Computed values

Within rev-vdW-DF2, the dissociation of adsorbed CH3NH into adsorbed CH2NH and H on Mo/N-terminated β-Mo2N(001) is found to have a C-H distance in the transition state (breaking bond) of 1.51 Å, a magnitude of the transition state's imaginary frequency (rigid slab) of 914 cm-1, a net Bader charge on the adsorbate in the transition state of -0.75 e and a zero-point correction to the forward barrier of -0.17 eV. Within ωB97X-D3(BJ), gaseous Si(SH)4⁻ (doublet, anion of: tetrakis(sulfanyl)silane) is found to have a Hirshfeld charge on the Si atom of 0.06 e, a least positive Hirshfeld charge on one sulfanyl ligand of -0.30 e, a most positive Hirshfeld charge on one sulfanyl ligand of -0.22 e, a Hirshfeld spin population on the Si atom of 0.47, a lowest Hirshfeld spin population on one sulfanyl ligand of 0.04 and a highest Hirshfeld spin population on one sulfanyl ligand of 0.22. Within r²SCAN, (Zn, Ta)-codoped w-AlN with Zn on 16.7% and Ta on 8.33% of cation sites (stress-free, one quasi-random Al36Zn8Ta4N48 cell) is found to have a longitudinal sound speed along c at open circuit of 8.71 km/s. An O atom (bonded to 2 In and 2 Ga; to 1 In and 2 Ga without the defect; 2.69 Å from the defect) at interstitial H (charge -1; as H on metal; nearest metals Ga at 1.7 Å, Zn at 1.7 Å, In at 3.0 Å, Ga at 3.0 Å and In at 3.2 Å) in amorphous In-Ga-Zn-O (In:Ga:Zn = 2:2:1) was studied in r²SCAN (remark: not checked against measurements; a learned potential made the glass; usually not the lowest form at this charge; includes a lasting rearrangement of the glass; without the cell's charged background, about 0.2 eV higher per unit of positive charge; with the core hole its sign may differ), where its initial-state O 1s binding-energy shift (relative to its element's mean in the defect-free film) equals 0.12 eV and its initial-state O 1s binding-energy shift (relative to the same atom without the defect) equals 0.15 eV. Within r²SCAN ΔSCF on HSE06 geometries, a Si atom (bonded to 4 Si at 2.34 to 2.35 Å; 2.6 Å from the defect's centre; 6.5 Å into the Si from the interface) at interstitial H (charge -1; 8.2 Å into the Si from the interface) in a stack of SiO2 on Si(110) (remark: atoms' shifts narrowly missed their lab check; one small model of the interface; the frozen core made Si's shifts 12% too large in test molecules) is found to have a core-level Si 2p binding-energy shift (relative to the same atom without the defect) of -0.54 eV. the Si_Cu defect 1.0 Å beneath the Al-terminated (001) surface of θ-CuAl2 was studied in BEEF-vdW on rescaled rev-vdW-DF2 geometries (remark: the same calculation in rev-vdW-DF2 missed its lab check on pure metals; reference state: run without spin, though it may be magnetic), where its segregation energy (from the like site 3.5 Å deep, negative if this site is favored) equals -0.25 eV. The reaction MoF6 → MoF5* + F* on bare Ru(0001) (1.01 nm² cell) was studied in r²SCAN+rVV10 (remark: not checked against measurements), where its reaction energy (from the separated reactants to the adsorbed products, with the surface annealed) equals -2.88 eV. Within r²SCAN+rVV10 with PBEsol's Born charges and ε∞, (La, Al) co-substituted perovskite SrTiO3 (1 La on Sr sites and 1 Al on Ti sites per 4 formula units) (lowest arrangement found, (111) film at +2% biaxial strain, space group P1, pseudocubic axes a ≤ b ≤ c, single domain at 0 K and fixed strain) (remark: this method missed its lab check; functionals disagree on how polar it is; for one orientation of the dopants; the cell is polar, so this may be a frozen ferroelectric's response; omits the quantum motion that keeps real SrTiO3 non-polar) is found to have a mean static permittivity of 121, a static permittivity normal to the film of 94.9, a static permittivity along a of 146, a static permittivity along b of 124 and a static permittivity along c of 92.9.